Calculations on BeHf (space group Pm-3m, #221) with GGA-PBE yield a net magnetic moment μ of 0.00 μ_B/atom.
Calculations on Co4MnCa (space group Cmmm, #65) with r²SCAN yield a net magnetic moment μ of 1.79 μ_B/atom.
With r²SCAN, we obtain for BiRhSc (space group P-62m, #189) a net magnetic moment μ of 0.00 μ_B/atom.
Calculations on MnSrO2 (space group Cmcm, #63) with r²SCAN+rVV10 yield a net magnetic moment μ of 0.00 μ_B/atom.
Calculations on TiMgLu2O6 (space group P21/c, #14) with r²SCAN yield a net magnetic moment μ of 0.00 μ_B/atom.
With r²SCAN, we obtain for Mn2CaSbN (space group Cmcm, #63) a net magnetic moment μ of 0.00 μ_B/atom.
With r²SCAN, we obtain for Pt3Ti3Ge2Si (space group P3m1, #156) a net magnetic moment μ of 0.00 μ_B/atom.
Calculations on TaAcRa2O6 (space group C2/m, #12) with r²SCANh yield a net magnetic moment μ of 0.00 μ_B/atom.